First-principles data

Crystal & Space group & Method & Result \\
\hline
potassium rhodium sulfide K$_2$RhS$_2$ & Immm & DFT-r2SCAN & Rh–S nearest-neighbor distance 2.35 angstrom; K–S nearest-neighbor distance 3.25 angstrom \\
KTeS$_3$ & P-1 & r²SCAN+rVV10 & NN S–S separation 2.10 angstrom; Te–S nearest-neighbor distance 2.32 angstrom; K–S nearest-neighbor distance 3.14 angstrom \\